[r²SCAN+D3(BJ)] TiGeO4 (I-4m2): ⟨ε∞⟩ = 4.863, isotropically averaged refractive index n(λ → ∞) = 2.205, Δn (ne − no) = 0.024
[HSE] BeHg3S4 (I-42m), +1% biaxial strain in (001), no Poisson relaxation (remark: doubtful: two programs disagree under PBEsol): E(ε) − E(0) = 2.003 meV per atom
[optB88-vdW] 1T-ZrTe2 (P-3m1): density of electronic states g(E) within roughly 0.4 eV on either side of the Fermi level = 0.312 states/eV per atom
[r²SCAN] BeHgGeTe4 (I-4): lowest Γ-point phonon frequency excluding acoustic modes (imaginary reported as negative) = 44.20 1/cm